splitting of chemisorbed SiHI<sub>2</sub> into adsorbed SiHI and an iodine adatom on Si-terminated MoSi<sub>2</sub>(112) with the tetragonal structure by harmonic transition-state theory on optB88-vdW//rev-vdW-DF2 (remark: the same calculation in rev-vdW-DF2 missed its lab check on barriers) -> log10 of the forward rate constant in s⁻¹ at 200 °C 10.8, log10 of the forward rate constant in s⁻¹ at 300 °C 11.0, log10 of the forward rate constant in s⁻¹ at 400 °C 11.2, lg(k<sub>rev</sub>/s⁻¹) at 300 °C, site-normalised, unit coverages 7.4
the reaction CH2C(O)CHC(CH)O* → CH2C(O)CHC(C)O* + H* on Mo(111) by RPBE//rev-vdW-DF2 (remark: not checked against measurements) -> reaction energy relative to isolated adsorbed species, without coadsorbate interactions -0.56 eV
one Ni atom on free-standing monolayer 1T-PtSe2 with one Pt vacancy by r2SCAN+rVV10 (remark: not checked against measurements; a trap on the path costs more to leave; from below, a trap on the path costs more to leave) -> out-of-plane diffusion barrier across the sheet from the top side, from the landing site 1.11 eV, energy barrier for penetration through the sheet from below, measured from the landing site 1.02 eV
amorphous HfO<sub>2</sub> surface bearing 6.7 OH groups per nm², reaction O-H* + Hf(NMe2)4 → O-Hf(NMe2)3* + HNMe2 (Hf(NMe2)4 = tetrakis(dimethylamido)hafnium) at a full inhibitor layer of butanethiol (bound by BuSH + OH* → C4H9S* + H2O; 3.3 per nm²), surface cell area 1.19 nm², p = 10 Pa by transition-state theory on optB88-vdW//r2SCAN+rVV10 (remark: not checked against measurements; no saddle was found; one patch of a glass that a learned potential made; the products lie above the transition state; with estimated vibrations) -> decadic logarithm of the reaction probability per incident molecule at 250 °C -4.9
beta-Si3N4 [P63/m], C on Si's site next to Ge on Si's site, charge +1, C1 symmetry, local vibrational mode: the highest of 2 by HSE06 at r2SCAN's lattice -> harm. freq. 1308 1/cm
reaction AlH(N(CH3)2)2* → Al(N(CH3)2)2* + H* on Al/Ni-terminated NiAl(110) by harmonic transition-state theory on RPBE//rev-vdW-DF2 -> log10 of the forward rate constant in s⁻¹ at 200 °C 13.0, log10 of the forward rate constant in s⁻¹ at 300 °C 13.1, log10 of the forward rate constant in s⁻¹ at 400 °C 13.1, lg(k<sub>rev</sub>/s⁻¹) at 300 °C, site-normalised, unit coverages 11.7, log₁₀ of the surface reaction probability per collision from the gas phase at 300 °C 0.0
bare (110) face of tungsten, reaction HfCp2Cl2 → Hf(C5H5)2Cl* + Cl* (HfCp2Cl2 = dichlorobis(cyclopentadienyl)hafnium), surface cell area 1.13 nm², p = 10 Pa by transition-state theory on optB88-vdW//r2SCAN+rVV10 (remark: r2SCAN+rVV10 missed its lab check on sticking probabilities; an upper limit; no saddle was found; the adsorbed molecule has a nearly broken bond) -> log10 of the site-normalised net rate (s⁻¹) at 150 °C, parallel reactions not considered 4.1, log10 of the site-normalised net rate (s⁻¹) at 250 °C, parallel reactions not considered 4.1, log10 of the site-normalised net rate (s⁻¹) at 350 °C, parallel reactions not considered 2.9, log10 of the site-normalised net rate (s⁻¹) at 450 °C, parallel reactions not considered 0.5
the gas-phase dissociation BH(NEt2) → B(NEt2) + H by B2GP-PLYP-D3(BJ)//ωB97X-D3(BJ) (remark: not checked against measurements) -> bond dissociation energy at 0 K 3.00 eV
gas-phase dissociation HfI(NMe2)3 → Hf(NMe2)3 + I by ωB97M-V//ωB97X-D3(BJ) (remark: not checked against measurements) -> bond dissociation energy at 0 K 4.25 eV
monoclinic ZrO2 [P21/c], Rh on Zr's site, net spin 1 μB at charge 0 and 0 μB at charge -1 by HISS (remark: this method missed its lab check) -> (0/1-) level relative to the valence band maximum 2.14 eV, (0/1-) level's depth below the conduction band minimum 4.00 eV
the gas-phase dissociation SiF3(OAc) → SiF3 + OAc by r2SCAN-D4//ωB97X-D3(BJ) (remark: not checked against measurements) -> bond dissociation energy at 0 K 4.90 eV
surface reaction CH<sub>2</sub>C(O)CHC(CH<sub>2</sub>)O_ads → CH<sub>2</sub>C(O)CHC(CH)O_ads + H_ads on single-crystal Ru(10-11) by harmonic transition-state theory on optB88-vdW//rev-vdW-DF2 (remark: the same calculation in rev-vdW-DF2 missed its lab check on barriers) -> log10 of the forward rate constant in s⁻¹ at 200 °C 4.5, log10 of the forward rate constant in s⁻¹ at 300 °C 6.0, log10 of the forward rate constant in s⁻¹ at 400 °C 7.1, lg(k<sub>rev</sub>/s⁻¹) at 300 °C, site-normalised, unit coverages 7.0
CH3NCH2 adsorbed on Si/Ti-terminated C54-TiSi2(131) (axes a < b < c) by rev-vdW-DF2 -> change in zero-point vibrational energy (ZPVE) upon adsorption 0.07 eV, adsorbate net charge from Bader charge analysis -1.38 e, Δφ on adsorption at 1.11 nm² per adsorbate -0.41 eV, highest harmonic wavenumber of the adsorbate 2976 1/cm
quartz (silica) [P3<sub>2</sub>21, #154], point defect Pt<sub>Si</sub>, most stable configuration of each charge state by hybrid DFT (HSE06) (remark: a doubtful state; depends on the cell's size; not checked against measurements) -> V<sub>rel</sub> (q = -1, E<sub>F</sub> = VBM) 37.5 Å^3, relaxation volume for q = -1, E<sub>F</sub> at the CBM 20.7 Å^3
sulfur–selenium neutral-atom pair in isolation, lowest-lying state found, unrestricted orbitals by scalar-relativistic PBE0 (remark: unlike r2SCAN's) -> number of unpaired electrons (n<sub>α</sub> − n<sub>β</sub>) at r = 0.35 Å 2
the aqueous equilibrium [FeCl3(H2O)3] ⇌ [FeCl3(OH)]⁻ + 2 H2O + H⁺ by ωB97M-V/SMD//B3LYP-D4 with no outer waters and a literature proton hydration energy (remark: this method missed its lab check; the method's mean absolute error on like measurements is 4.1 log units) -> pKa (25 °C) -2.5, standard molar Gibbs energy of reaction at 25 °C -14.2 kJ/mol
amorphous In-Ga oxide (In:Ga = 2:1), O atom (bonded to 2 In and 2 Ga; 3.17 Å from the defect) at an O vacancy holding two H (charge +2; as one H on metal and a hydroxyl; the missing O was bonded to 4 In; nearest metals In at 2.1 Å, In at 2.2 Å, In at 2.3 Å, In at 2.6 Å and In at 3.6 Å) by HSE06 on r2SCAN geometries (remark: such values missed their lab check; a learned potential made the glass) -> ¹⁷O quadrupolar coupling constant C_Q -1.97 MHz
non-polar orthorhombic (Pbcn) HfO2 with La on 3.12% of the cation sites, Gd on 3.12% of the cation sites and compensating vacancies on 1.56% of the O sites, stress-free, one quasi-random Hf30LaGdO63 cell by DFT (r2SCAN) (remark: not checked against measurements) -> ΔE vs. Pca2_1 36.3 meV per formula unit
otherwise Cl-saturated Si(001)(2×1), reaction Si2H6(g) → Si2H5* + H* (dissociative adsorption) at the two atoms of one dimer (bare Si and bare Si), surface supercell of 2.36 nm² by transition-state theory on r2SCAN+rVV10 (remark: this method missed its lab check on barriers) -> log10[k(800 °C)/s⁻¹], starting from the adsorbed state 11.3, log10[k(1000 °C)/s⁻¹], starting from the adsorbed state 11.5
InGaZnO<sub>4</sub> with an amorphous structure, O atom (bonded to 1 In, 1 Ga and 1 Zn; 3.72 Å from the defect) at interstitial H (charge -1; as H on metal; nearest metals Zn at 1.6 Å, Ga at 1.7 Å, Zn at 3.0 Å, Zn at 3.2 Å and Ga at 3.3 Å) by DFT (r2SCAN) (remark: such values missed their lab check; a learned potential made the glass; usually not the lowest form at this charge) -> ¹⁷O quadrupolar coupling constant C_Q 5.04 MHz, asymmetry parameter of the nuclear quadrupole interaction 0.82
SrPd3O4 [Pm-3n], r2SCAN structure by LAK + Boltzmann transport with a constant mean free path (remark: not checked against measurements; it has a gap, or nearly one, in some functional, so may be no metal) -> transverse orbital magnetoresistance ratio averaged over three axes for field times mean free path of 100 T nm 4.4 %, transverse orbital magnetoresistance ratio averaged over three axes for field times mean free path of 1000 T nm 140 %, ordinary (orbital) longitudinal magnetoresistance averaged over three axes at a field–mean-free-path product of 100 T nm 1.5 %, ordinary (orbital) longitudinal magnetoresistance averaged over three axes at a field–mean-free-path product of 1000 T nm 18 %
hydroxylated α-Al<sub>2</sub>O<sub>3</sub>(0001) with 15.3 bridge-bonded OH per nm², after HF adsorption of 5.8 per nm², reaction HF(g) → HF(surface, split or whole), cell area 1.37 nm² by HSE06//r2SCAN+rVV10 (remark: not checked against measurements; a rebuilt layer, which a real surface needn't reach) -> integral reaction energy at this coverage, averaged from zero coverage -1.16 eV, interval-averaged reaction energy (coverage from 4.4/nm² to the current coverage) -1.07 eV
SiO<sub>2</sub>-covered Si(111), O atom (bonded to 2 Si at 1.63 to 1.67 Å with an angle of 138°; 3.7 Å from the defect's centre; 0.8 Å into the amorphous SiO2 from the interface) at a Si dangling bond (backed by three Si, a centre of the Pb family) (charge -1; 0.4 Å into the Si from the interface) in a stack by r2SCAN ΔSCF on HSE06 geometries (remark: atoms' shifts narrowly missed their lab check; one small model of the interface) -> O 1s chemical shift from the average binding energy in the bulk-like region of the amorphous SiO<sub>2</sub> in the absence of the defect -1.50 eV
the gas-phase reaction WCl4(NH2)2 → WCl4(NH2) + NH2 by r2SCAN-D4//PBE0-D3(BJ) (remark: not checked against measurements) -> ΔH<sub>diss</sub>(298 K) of the bond 215.2 kJ/mol